Compound  Symmetry  Case  Method  Remark  Result
Si–C bond cleavage by HF in the low-k organosilicate cluster model Si(CH3)(OH)2-CH3 in aqueous solution  -  3 further explicit waters, etchant at 1 mol/L, dissociative path  LC-ωPBE-D3(BJ)/SMD//B3LYP-D4  this method missed its lab check  Gibbs free energy of activation ΔG‡ at 25 °C for the greatest climb from the reactants or any previously reached minimum 167.7 kJ mol⁻¹; log10 of the pseudo-first-order Eyring rate constant per bond in s⁻¹ at 25 °C and 1 mol/L etchant -16.6
inward hopping of O at the Al termination of NiAl(100)  -  1.5 O atoms/nm², from its most stable site up to 2.15 Å deep to that 2.15 to 4.3 Å deep  r2SCAN+rVV10 on rescaled rev-vdW-DF2 geometries  not checked against measurements  overall ΔE‡ (no ZPE correction) 0.54 eV
low-cristobalite SiO2(101) (single-silanol coverage: 4.9 nm⁻²)  -  band of the rock of CH2 bonded to C and Zn (mixed with the motion of the slab's own bonds; one mode per cell) at the reacting site after the step O-SiMe3* + ZnEt2 → O-ZnEt* + SiMe3Et (earlier: SiMe3(NMe2) binds at O-H and loses NMe2 as HNMe2), 1.6 nm² cell  rev-vdW-DF2  such values missed their lab check in r2SCAN+rVV10; the product may have lower forms; less sure, as it couples to atoms that were held  harmonic frequency 636 cm-1
orthorhombic hafnium oxide HfO2  Pca2_1  N_O–Ti_Hf pair, charge 0, spin 1/2, on the O site with 3 Hf at a mean 2.10 Å, about C1 symmetry, nucleus: Hf with 6 O at 2.03 to 2.24 Å and 1 N at 2.26 Å, 2.26 Å from the atom with the most spin  DD-PBE0 on HSE06 geometries  this charge is never the stable one; the electron may be partly the host's own  atomic spin population (Voronoi partitioning) -0.005 electrons
the reaction Al(CH3CH(CH2)CH3)3Cl* → Al(CH3CH(CH2)CH3)3* + Cl* on Al/Cu-terminated θ-CuAl2(101)  -  -  harmonic transition-state theory on rev-vdW-DF2  this method missed its lab check on barriers  log10 of the forward rate constant in s⁻¹ at 200 °C 6.7; log10 of the forward rate constant in s⁻¹ at 300 °C 7.8; log10 of the forward rate constant in s⁻¹ at 400 °C 8.5; log10 of the reverse rate constant in s⁻¹ at 300 °C, per site at unit coverages 5.3
gallium zinc oxide (amorphous, 2 Ga per 1 Zn)  -  O atom (neighbours Ga at 1.97 Å (which has 4 O), Zn at 1.97 Å (4 O), Zn at 2.10 Å (4 O), Zn at 2.11 Å (4 O); 3.89 Å from the defect) at an O vacancy (charge 0; the missing O was bonded to 3 Ga; nearest metals Ga at 1.6 Å, Ga at 1.7 Å, Zn at 3.4 Å, Zn at 3.4 Å and Ga at 3.5 Å), 1 eV broadening, energy scale calibrated to ZnO's measured peak  LAK with a full core hole on r2SCAN geometries  not checked against measurements; a learned potential made the glass; includes a lasting rearrangement of the glass  cross section at the 1st of 3 maxima in the O K-edge NEXAFS spectrum 1.57 Mb; oxygen K-edge photoabsorption cross section at peak 2 of 3 0.48 Mb; O K-edge NEXAFS cross section at the 3rd of 3 maxima 0.45 Mb
one adsorbed rhodium atom at a step with a triangular microfacet (B type) on the (111) surface of palladium  -  -  RPBE  the same calculation in r2SCAN+rVV10 missed its lab check on barriers; the adatom is metastable, as it's lower once it enters or rearranges the surface; the slab's magnetism may be an artefact  upper-terrace diffusion barrier (hopping) 0.081 eV; diffusion barrier for hopping along the lower step edge 0.393 eV; descent saddle-point energy for the hop mechanism, relative to the upper-edge adsorption site 0.611 eV; Ehrlich–Schwöbel barrier via hopping (saddle-point energy at the step minus that on the terrace) 0.507 eV; step-down diffusion barrier via atomic exchange, relative to the upper-edge site 0.078 eV; Ehrlich-Schwoebel (ES) barrier, exchange mechanism, as descent saddle minus terrace saddle -0.027 eV
monoclinic O2Zr  P2_1/c  point defect Mo_Zr, in its lowest form at each charge  DD-r2SCAN  the supercell may bias an open shell's anisotropy; not checked against measurements  slope of the defect formation energy versus biaxial strain in the (001) plane (tensile positive) for charge state 0 51 meV/%; strain coefficient of the formation energy for uniaxial stress along [100], tension positive, charge state q = 0 9 meV/%
layer of atomic N on stepped Ru(10-15)  -  4.9 N atoms/nm²  RPBE on rescaled rev-vdW-DF2 geometries  the same calculation in rev-vdW-DF2 missed its lab check on pure metals  reaction energy per N atom for NH3(g) → N* + 3/2 H2(g), negative if exothermic 0.25 eV
polar orthorhombic ZrO2 (space group 29) with cation-site Ga at 6.25% and compensating O vacancies on 1.56% of the O sublattice  -  (001) film at -3% biaxial strain, one quasi-random Zr30Ga2O63 cell, lowest unconstrained path found for polarization reversal in 32 formula units  r2SCAN+rVV10  not checked against measurements; the path passes a structure below both polar states  polarization switching barrier 27.6 meV per formula unit
fivefold-coordinated site on ScF3(100)  -  ligand transfer F* + SiBr4 → Br* + SiFBr3, which hands Br to a top Sc atom (originally bonded to 5 F), 1.62 nm² cell  RPBE//r2SCAN+rVV10  r2SCAN+rVV10 missed its lab check on barriers  intrinsic activation energy (relative to the adsorbed reactant) 0.60 eV; ETS relative to the separated reactants 0.89 eV; energy barrier of the back reaction from the adsorbed products 0.45 eV
splitting of RhCl(PF3)2* into RhCl(PF3)* and PF3* on the (211) face of rhodium with preadsorbed oxygen at 7.9 × 10¹⁴ cm⁻²  -  1.78 nm² cell  harmonic transition-state theory on rev-vdW-DF2  this method missed its lab check on clean surfaces' barriers; the barrier may be far too high, as the path may not begin at the reactant's lowest pose; the layer rearranges into a higher form than its reference, and a lower one may exist; may be too fast, as any rise to the separated fragments isn't counted  log10 of the unblocked reaction probability per gas-surface encounter at 300 °C (no blocking by the layer) 0.0